Calculated properties

DFT (LDA) predicts that Ti₄VIn₃ [I4/mmm, No. 139] ([100] axis strained uniaxially by +2%) has a density of states within about 0.2 eV of the Fermi level of 0.654 states/eV per atom.
DFT-PBEsol gives MnRu₂In₃ [P4/mmm, No. 123] a density of states within about 0.2 eV of the Fermi level of 0.572 states/eV per atom, a spin polarisation near the Fermi level of -29.71 %, a largest spin moment on one atom of 3.078 μB, a magnetocrystalline anisotropy (positive for an easy axis) of -0.079 meV/atom, a magnetocrystalline anisotropy per volume (positive for an easy axis) of -0.774 MJ/m³ and an orbital moment of the most magnetic element of 0.038 μB.
HLE17 gives SnCdSeTe [Pmmm, No. 47] (under an applied pressure of 2 GPa) a density of states within about 0.2 eV of the Fermi level of 0.138 states/eV per atom.
DFT (LDA) gives FePtSe [P-3m1, No. 164] a density of states within about 0.2 eV of the Fermi level of 0.744 states/eV per atom, a spin polarisation near the Fermi level of 14.66 % and a largest spin moment on one atom of 2.317 μB.
DFT-HSE06 gives Cu₂AuAl [P4/mmm, No. 123] a density of states within about 0.2 eV of the Fermi level of 0.234 states/eV per atom and a mean Fermi velocity of 12.74 10⁵ m/s.
DFT-r2SCAN predicts that Hf₂GaC [R3m, No. 160] (under an applied pressure of 6 GPa) (remark: doubtful: the average over energy may be far from the value at the Fermi level itself, and can even change the other way) has a density of states within about 0.2 eV of the Fermi level of 0.244 states/eV per atom.
AM05 gives TiIr [P4/mmm] (+0.8% uniaxial strain along [110]) a density of states within about 0.2 eV of the Fermi level of 0.991 states/eV per atom and a mean Fermi velocity of 4.205 10⁵ m/s.
r²SCAN+SOC predicts that Sc4RuCo [I422] has a density of states within about 0.2 eV of the Fermi level of 0.927 states/eV per atom.
BEEF-vdW gives Hf₂TiSe₆ [C2/m, No. 12] ([010] axis strained uniaxially by -0.5%) a density of states within about 0.2 eV of the Fermi level of 0.105 states/eV per atom.
DFT-PBEsol gives Mn2NiAl2B2 [Cmmm] a density of states within about 0.2 eV of the Fermi level of 0.491 states/eV per atom, a spin polarisation near the Fermi level of 2.04 % and a largest spin moment on one atom of 0.070 μB.
SCAN+rVV10 gives Cu8Ga [I4/mmm] a density of states within about 0.2 eV of the Fermi level of 0.293 states/eV per atom.
DFT-PBEsol gives PtCuPTe₂ [Cmc2₁, No. 36] ((100) biaxial strain, ε = -1%) a density of states within about 0.2 eV of the Fermi level of 0.217 states/eV per atom, an energy relative to the unstrained cell of 2.240 meV/atom and a mean in-plane stress, positive in tension of -1.696 GPa.
DFT-PBEsol gives ScTa2Ga4 [I4/mmm] (+0.75% biaxial strain in the (001) plane) a density of states within about 0.2 eV of the Fermi level of 0.398 states/eV per atom, an energy relative to the unstrained cell of 1.640 meV/atom and a mean in-plane stress, positive in tension of 2.117 GPa.
DFT-HSE06 gives CrMnAs₂ [Pmn2₁, No. 31] ((100) biaxial strain, ε = -0.5%) (remark: doubtful: it relaxed to a cell whose proportions differ from the given one's by over 8%) a density of states within about 0.2 eV of the Fermi level of 0.242 states/eV per atom, a spin polarisation near the Fermi level of 88.17 %, a largest spin moment on one atom of 4.152 μB, an energy relative to the unstrained cell of 0.333 meV/atom and a mean in-plane stress, positive in tension of -0.642 GPa.
r²SCAN+SOC gives La2MnCo3P4 [P-4m2] (on the lattice of La2MnIr3P4) a density of states within about 0.2 eV of the Fermi level of 0.544 states/eV per atom, a largest spin moment on one atom of 3.635 μB and a largest orbital moment on one atom, in size of 0.070 μB.
SCAN+rVV10 predicts that Hf3Fe [Cmcm] (+3% biaxial strain in the (001) plane) has a density of states within about 0.2 eV of the Fermi level of 1.160 states/eV per atom.
DFT-HSE06 gives KGeO [I4/mmm, No. 139] (in the RbGeO lattice) a density of states within about 0.2 eV of the Fermi level of 0.175 states/eV per atom.
DFT-PBEsol predicts that CdCoF₅ [Immm, No. 71] (+2.4% shear deformation between [010] and [001]) has a density of states within about 0.2 eV of the Fermi level of 0.684 states/eV per atom, a largest spin moment on one atom of 2.978 μB, an energy relative to the unstrained cell of 0.033 meV/atom and a shear stress of 0.120 GPa.
WC predicts that FeB-type hafnium monosilicide [Pnma, No. 62] has a density of states within about 0.2 eV of the Fermi level of 0.231 states/eV per atom.
OFR2 predicts that RaSrCaFeO₆ [F-43m, No. 216] has a density of states within about 0.2 eV of the Fermi level of 0.410 states/eV per atom, a spin polarisation near the Fermi level of -99.37 % and a largest spin moment on one atom of 2.239 μB.
DFT-PBEsol predicts that ZrV₂N [Cmmm, No. 65] (under an applied pressure of 15 GPa) has a density of states within about 0.2 eV of the Fermi level of 0.897 states/eV per atom and a mean Fermi velocity of 2.369 10⁵ m/s.
DFT-PBEsol gives AlTi₂NbN₄ [R3m, No. 160] a density of states within about 0.2 eV of the Fermi level of 0.282 states/eV per atom.
DFT-HSE06 predicts that Sc₃Au₂Al₄ [C2/m, No. 12] (in the Sc₃Au₂Ga₄ lattice) has a density of states within about 0.2 eV of the Fermi level of 0.382 states/eV per atom.
DFT-r2SCAN predicts that Ti₂NbHfSi₄ [Pmmm, No. 47] (in the Ti₂NbVSi₄ lattice) has a density of states within about 0.2 eV of the Fermi level of 0.481 states/eV per atom.